Calculated properties

A C atom (in a molecule with no bond to the surface; bonded to 3 H and C; one of 4 alike) of intact adsorbed SiH2(NEt2)2 on non-crystalline SiO₂ carrying 4.1 OH per nm² of surface (surface coverage 0.69 nm⁻²) was studied in PBEsol ΔSCF on r²SCAN+rVV10 geometries (remark: its lab check passed, but had no case like this; one small patch, and a learned potential made the glass; the surface is metastable, as it has a lower form), where its core-level C 1s binding energy (from the vacuum level of the adsorbate-free surface, calibrated to one measured line) equals 290.09 eV.